Computed values

SnSSe (space group P6_3mc, no. 186), Ga_{Sn}, 1/8 substitution by r2SCAN+D3(BJ) (remark: doubtful: the moment doesn't fit the electron count, so bands are partly filled on this k-mesh) → total spin moment ms of the cell 0.779 μB, max. atomic spin moment ms 0.191 μB
NiCu3 (space group Pmmn), (001) surface, 8.6 Å film by BEEF-vdW → work function φ 5.01 eV
Mg4IrRhGe2 (space group P-6m2), (11-20) surface, 4.3 Å film by DFT-PBEsol → density of states within about 0.2 eV of the Fermi energy 0.729 states/eV per atom
LaTiPt2Zn (space group I-4m2, no. 119) by vdW-DF3-opt2 (remark: doubtful: it includes the strain energy of another functional's geometry) → ΔHf -0.85 eV atom⁻¹
InGa2NAs2 (space group Imm2, no. 44), Si_{Ga} (next to 4 As), 10% Si doping by DFT-PBEsol → density of states within about 0.4 eV of the Fermi energy 0.132 states/eV per atom
GeSH2 (space group Cm, no. 8), neutral V_{H} (site 1 of 2), 36 atoms/cell by EV93 → total spin moment ms of the cell 0.999 μB, max. atomic spin moment ms 0.263 μB
AlSb (space group F-43m), Pt substituting for Al, 1 in 27 by DFT-r2SCAN → unit-cell parameter a 6.171 Å, doped-site bond distance d_avg, averaged over the 4 nearest neighbours 2.609 Å, volumetric strain based on volume per atom -0.307 %
IrNiGe2Si2 (space group R-3m, no. 166), neutral Si_{Ir}, 24 atoms/cell by DFT-HSE06 → density of states within about 0.4 eV of the Fermi energy 0.262 states/eV per atom
MgSnAt4 (space group C2/m), sheet, 1 layer by HISS+SOC → computed E_gap 1.92 eV
NbAuAl(11-20) surface (space group P-6m2, no. 187), 10.9 Å thick film by DFT-PBEsol → surface energy γ 1.85 J m-2
La2NSeF(110) surface (space group C2/m, no. 12), 3.8 Å thick film by DFT-r2SCAN (remark: doubtful: the cells may differ in a second way, such as a distortion that only some of them made, so their differences needn't come from the stated change) → surface energy γ 0.89 J m-2
Li4NpO5 (space group I4/m), neutral H interstitial, 30-atom cell by HISS → computed HOMO-LUMO energy gap ΔEHL 3.561 eV, total spin moment ms of the cell 4 μB, max. atomic spin moment ms 1.697 μB
Co4Pt3Ni(010) surface (space group Immm, no. 71), 3.7 Å thick film by DFT-HSE06 (remark: doubtful: it includes the strain energy of another functional's geometry) → surface energy γ 1.78 J m-2
La2YPt4Ga3 (space group C222, no. 21), neutral V_{Pt} (site 3 of 3), 30 atoms/cell by DFT-r2SCAN → density of states within about 0.4 eV of the Fermi energy 0.652 states/eV per atom
palladium monoselenide, (11-20) film, thickness ≈ 11 Å, S substituted for the outermost Se by DFT-r2SCAN → work function φ 5.53 eV
Mg3PtAu2(101) surface (space group P4/mmm, no. 123), 6.0 Å thick film by BEEF-vdW → work function φ 4.01 eV